First-principles data

Q: What does r²SCAN give for the (101) surface of B19 MoIr?
A: The work function is 4.4 eV.

Q: What does HSEsol give for Al<sub>3</sub>TeS<sub>2</sub> [Cm, monoclinic]?
A: The calculated bandgap energy is 2.2 eV.